DFT results

| formula | system | functional | result |
|---|---|---|---|
| intermediate of the Si(OH)3-OSi(OH)3 + F⁻ reaction (Si–O cleavage, aqueous, SiO2 cluster model) | 4 further explicit waters, etchant at 1 mol/L, associative path; at this point: adduct | ωB97M-V/SMD//B3LYP-D4 | Wiberg index of the scissile Si–O bond to the leaving group 0.57; intrinsic atomic orbital partial charge on the central silicon atom 1.91 e; partial charge on the leaving oxygen from intrinsic atomic orbital analysis -1.05 e; Wiberg bond index (WBI) for the new Si-F bond 0.47 |
| first intermediate in the aqueous cleavage of the Si-O bond of Si(OH)F2-OH by HF | 3 further explicit waters, etchant at 1 mol/L, associative path; at this point: adduct | ωB97M-V/SMD//B3LYP-D4 | Wiberg index of the scissile Si–O bond to the leaving group 0.66; intrinsic atomic orbital partial charge on the central silicon atom 2.01 e; partial charge on the leaving oxygen from intrinsic atomic orbital analysis -0.87 e |
| first transition state in the aqueous cleavage of the Si-O bond of Si(OH)2F-OSi(OH)3 (a cluster model of SiO2) by HO2⁻ (keeping its O-O bond) | 3 further explicit waters, etchant at 1 mol/L, associative path; at this point: Si-O forms | ωB97M-V/SMD//B3LYP-D4 | Wiberg index of the scissile Si–O bond to the leaving group 0.70; intrinsic atomic orbital partial charge on the central silicon atom 1.95 e; partial charge on the leaving oxygen from intrinsic atomic orbital analysis -1.02 e; Wiberg bond order (WBO) of the forming silicon–oxygen bond 0.21 |
| intermediate in the aqueous cleavage of the Si-O bond of Si(OH)3-OH by HF with H3O⁺ | 3 further explicit waters, etchant at 1 mol/L, its parts already together, associative path; at this point: adduct | ωB97M-V/SMD//B3LYP-D4 | Wiberg index of the scissile Si–O bond to the leaving group 0.41; intrinsic atomic orbital partial charge on the central silicon atom 1.94 e; partial charge on the leaving oxygen from intrinsic atomic orbital analysis -0.71 e; Wiberg bond index (WBI) for the new Si-F bond 0.52 |
| second transition state in the aqueous cleavage of the Si-O bond of Si(OSiH3)3-OH (a cluster model of SiO2) by HF with acetic acid | 3 further explicit waters, etchant at 1 mol/L, its parts already together, associative path; at this point: H transfer | ωB97M-V/SMD//B3LYP-D4 | Wiberg index of the scissile Si–O bond to the leaving group 0.62; intrinsic atomic orbital partial charge on the central silicon atom 1.91 e; partial charge on the leaving oxygen from intrinsic atomic orbital analysis -0.78 e |
| intermediate in the aqueous cleavage of the Si-O bond of Si(SiH3)3-OH (a cluster model of silicon) by F⁻ | 3 further explicit waters, etchant at 1 mol/L, associative path; at this point: adduct | ωB97M-V/SMD//B3LYP-D4 | Wiberg index of the scissile Si–O bond to the leaving group 0.47; intrinsic atomic orbital partial charge on the central silicon atom 0.60 e; partial charge on the leaving oxygen from intrinsic atomic orbital analysis -0.87 e; Wiberg bond index (WBI) for the new Si-F bond 0.35 |
| the intermediate in the aqueous cleavage of the Si-O bond of Si(OH)F2-OSiH3 (a cluster model of SiO2) by acetic acid | 3 further explicit waters, etchant at 1 mol/L, associative path; at this point: adduct | ωB97M-V/SMD//B3LYP-D4 | Wiberg index of the scissile Si–O bond to the leaving group 0.66; intrinsic atomic orbital partial charge on the central silicon atom 1.96 e; partial charge on the leaving oxygen from intrinsic atomic orbital analysis -1.01 e |
| the first intermediate in the aqueous cleavage of the Si-O bond of SiF3-OSi(OH)F2 (a cluster model of SiO2) by HF | 3 further explicit waters, etchant at 1 mol/L, associative path; at this point: adduct | ωB97M-V/SMD//B3LYP-D4 | Wiberg index of the scissile Si–O bond to the leaving group 0.64; intrinsic atomic orbital partial charge on the central silicon atom 2.07 e; partial charge on the leaving oxygen from intrinsic atomic orbital analysis -1.03 e |